Simulation summary

CdZn3S3Te [Imm2]; GGA-PBEsol; ΔE$_{f}$ -0.61 eV/atom
BaTi$_{2}$AlO$_{6}$ [Cm], neutral titanium vacancy (V$_{\mathrm{Ti}}$) (5-fold site), 30-atom supercell; HSE12; calculated width of the largest electronic gap close to E$_{F}$ 1.917 eV; calculated occupied-unoccupied gap 1.512 eV; net spin magnetic moment per cell 1 μ_B; maximum local spin moment 0.424 μ_B